Calculated properties

## TaTiMoPd (space group P4mm, tetragonal)
BEEF-vdW results
volume: 16.5 Å3/atom

## CdBe₂S₃ (space group Cc, monoclinic), cell parameters taken from MgBe₂S₃
LC-ωPBE results
theoretical minimum vertical band gap: 8.901 eV
median of the energy distribution of optical transitions: 12.89 eV

## PtAgCuAl (space group Pmmm, orthorhombic)
DFT-LDA results
lowest zone-center optical phonon frequency (negative if imaginary): 95.12 cm^-1

## VPtSe₂Te₂, two-dimensional crystal, cell parameters taken from TaPtSe₂Te₂
optB86b-vdW results
D(E) averaged from about 0.2 eV below to about 0.2 eV above E_F: 0.525 states/eV per atom
spin polarization near E_F: 47.87 %
highest spin moment of any atom: 0.932 Bohr magnetons

## Pt₄RhCu₅ (space group C2/m, monoclinic)
BEEF-vdW results
volume: 14.1 Å3/atom

## YC (space group P6̄m2, hexagonal)
HISS+SOC results
volume: 16.7 Å3/atom

## TaTi₂W₃Al₂ (space group C2, monoclinic)
r2SCAN meta-GGA results
volume: 16.0 Å3/atom

## Ba₂TiSnO₆ (space group Pmm2, orthorhombic)
RPA@r2SCAN results
heat of formation: -2.94 eV per atom

## Mo₄Pd₄AgAu₃ (space group C2, monoclinic)
GGA-PBEsol results
heat of formation: 0.07 eV per atom

## SrAg₂SiTe₃Se (space group P1, triclinic)
r2SCAN meta-GGA results
heat of formation: -0.64 eV per atom

## RuGa₂ (space group Fddd, orthorhombic), +1% (001) biaxial strain, out-of-plane dimension fixed
GGA-PBEsol results
theoretical minimum vertical band gap: 0.970 eV

## LaMnSbO₆ (space group P312, trigonal), +2% (0001) biaxial strain, out-of-plane dimension fixed
GGA-PBEsol results
nearest-neighbor distance averaged over all atoms: 1.994 Å
minimum distance from Mn to its nearest neighbors: 1.923 Å
longest center-to-vertex distance in the Mn coordination polyhedron: 1.923 Å

## Fe₂Ni₃Ge (space group P3̄m1, trigonal)
GGA-PBEsol results
remark: doubtful: the cells may differ in a second way, such as a distortion that only some of them made, so their differences needn't come from the stated change
reflectance (589 nm): 56.19 %
589 nm refractive index: 2.640
extinction coefficient κ (λ = 589 nm): 3.295
193 nm refractive index: 1.703
extinction coefficient κ (λ = 193 nm): 2.138

## Zn3Cd3Se5Te (space group C2/m)
DFT-LDA results
D(E) averaged from about 0.4 eV below to about 0.4 eV above E_F: 0.276 states/eV per atom

## ordered AlP₀.₂₅As₀.₇₅ (space group Amm2, orthorhombic)
PET-OMAD-S (machine-learned potential) results
remark: without LO-TO splitting
top zone-centre optical mode: 396 cm^-1

## Hf₃Zr₃Ge₂Si (space group P6̄2m, hexagonal)
PET-OMat-S (machine-learned potential) results
lowest zone-center optical phonon frequency (negative if imaginary): 79.91 cm^-1

## Ga₂AlB₂As₅ (space group Cm, monoclinic), biaxially strained by +0.5% in the (010) plane
MACE-MPA-0 (machine-learned potential) results
volume: 19.5 Å3/atom

## In₇P₅As₂ (space group I4̄m2, tetragonal), biaxially strained by +3% in the (100) plane
HSE06 hybrid DFT results
theoretical minimum vertical band gap: 0.594 eV

## C₂H₄S₂ (space group Pna2₁, orthorhombic)
HSE06+D3 results
volume: 14.6 Å3/atom

## PdSe₅SF₂ (space group P1, triclinic)
HSE06 hybrid DFT results
theoretical minimum vertical band gap: 1.910 eV

## Ir₃Si (space group I4/mcm, tetragonal), biaxially strained by +3% in the (001) plane
r2SCAN+rVV10 results
D(E) averaged from about 0.2 eV below to about 0.2 eV above E_F: 0.707 states/eV per atom

## HfTe₂I₂ (space group P1̄, triclinic)
PET-MAD-S 1.6+D3(BJ) (machine-learned potential) results
volume: 34.8 Å3/atom

## LaHg₂Al (space group Fm3̄m, cubic)
r2SCAN meta-GGA results
polycrystalline longitudinal sound velocity: 2.664 km s⁻¹
polycrystalline transverse sound velocity: 0.543 km s⁻¹
Debye temperature from elastic constants: 63.73 K

## CsTaCl₆ (space group C2/m, monoclinic)
vdW-DF-C09 results
remark: doubtful: it relaxed to a cell whose proportions differ from the given one's by over 8%
directionally averaged hole effective mass (harmonic mean): 1.263 m_e

## ordered Ge₁.₅Si₁.₅N₄ (space group R3, rhombohedral), biaxially strained by +1.5% in the (0001) plane
DD-r2SCANH results
theoretical minimum vertical band gap: 4.871 eV

## MgNbFe2 (space group Fm-3m)
MN15-L results
theoretical electronic band gap: 0.00 eV

## Ga₄AlP₂As₃ (space group Imm2, orthorhombic), biaxially strained by +2.4% in the (010) plane
vdW-DF3-opt1 results
directionally averaged hole effective mass (harmonic mean): 0.114 m_e

## Mg₂Cd₃ZnS₆ (space group P2/m, monoclinic)
SevenNet-0 (machine-learned potential) results
bulk modulus B: 44 GPa

## C6H17SbN2O5 (space group P-1), on the lattice of C6H17AsN2O5
ωB97X results
theoretical electronic band gap: 9.11 eV

## PdCo2PtGe2 (space group P3m1)
PBEsol+DMFT results
max. long-lived d moment (PM state): 0.448 Bohr magnetons
maximum short-time (τ = 0) d-shell moment: 1.476 Bohr magnetons
quasiparticle mass renormalization: 1.594

## RbScGaF₇ (space group Amm2, orthorhombic), +2.4% [001] uniaxial strain
HSE06 hybrid DFT results
longest center-to-vertex distance in the Rb coordination polyhedron: 3.364 Å
strain averaged over the two transverse directions: -0.461 %

## alpha-alane (AlH₃), at 5 GPa
vdW-DF-C09 results
electron band mass: 0.34 m_e